{"compound": "clean Ta(110) single-crystal surface", "system": "ordered monolayer of the phosphonic acid C6H6F9O3P (R-PO(OH)2 → RPO3H* + ½ H2, R = 1H,1H,2H,2H-perfluorohexyl), 3.26 molecules per nm², 1 per cell", "method": "rev-vdW-DF2", "remark": "this kind of calculation missed its lab check; such tilts were far too large", "chain tilt angle from the surface normal [°]": 37}